Simulation summary

Within r2SCAN, a Ga atom (bonded to 4 O; 2.41 Å from the defect) at interstitial H (charge -1; as a hydroxyl; nearest metals Ga at 2.4 Å, Zn at 2.5 Å, In at 2.5 Å, Zn at 3.0 Å and In at 3.0 Å) in low-density non-crystalline InGaZnO4 (mass density 4.75 g/cm³) (remark: such values missed their lab check; a learned potential made the glass; it may ionize in a larger cell; metals trap two of the electrons, and in HSE06 such forms are almost never as stable as charge +1; the sign means little, as η is near 1) is found to have a gallium-71 quadrupolar coupling C_Q of -24.3 MHz and an asymmetry η_Q of the quadrupole coupling tensor of 0.91.